Calculated properties

At the RPBE on r2SCAN+rVV10 geometries level, one Fe atom on free-standing monolayer 1T-HfSe2 with two Se vacancies, one in each face and as close as they can be (remark: not checked against measurements; the empty opening is metastable; assumes that the spin changes freely) shows a barrier to cross the sheet from its landing position of 1.07 eV.
At the RPBE on rev-vdW-DF2 geometries level, lone hafnium atom on a free-standing one-layer 1H-TaS2 membrane with one vacant S column (two S atoms missing) (remark: not checked against measurements) shows a barrier to cross the sheet from its landing position of 2.41 eV.
At the HSE06+rVV10 on r2SCAN+rVV10 geometries level, one Pd atom on free-standing pristine graphene, at 6% biaxial tension (remark: not checked against measurements) shows a barrier to cross the sheet from its landing position of 5.70 eV.
At the r2SCAN+rVV10 level, Zn adatom on a free-standing graphene sheet with a C monovacancy edged by 3 N dopants, one on each rim site (remark: not checked against measurements; leaving the opening costs more) shows a barrier to cross the sheet from its landing position of 1.19 eV.
According to rev-vdW-DF2 on r2SCAN+rVV10 geometries, one Sn atom on a free-standing octahedral (1T) PtSe2 monolayer missing one Se atom from its upper face (remark: not checked against measurements; from below, a trap on the path costs more to leave; leaving the opening costs more) has a penetration barrier from above, relative to the landing site of 1.74 eV and an Ea for penetration of the sheet from below, from the landing site of 0.83 eV.
At the r2SCAN+rVV10 on rev-vdW-DF2 geometries level, lone iridium atom on a free-standing one-layer 1H-NbS2 membrane with one vacant S column (two S atoms missing) (remark: not checked against measurements; leaving the opening costs more; noisy, as this method makes the sheet falsely magnetic) shows a barrier to cross the sheet from its landing position of 1.60 eV.
According to r2SCAN+rVV10, one Cs atom on free-standing pristine monolayer 1T-PtSe2 (remark: not checked against measurements; may not be converged) has a barrier to cross the sheet from its landing position of 6.38 eV.
At the HSE06+rVV10 on r2SCAN+rVV10 geometries level, one Ta atom on free-standing monolayer 1T-HfSe2 with two Se vacancies, one in each face and as close as they can be (remark: not checked against measurements; the empty opening is metastable) shows a barrier to cross the sheet from its landing position of 1.46 eV.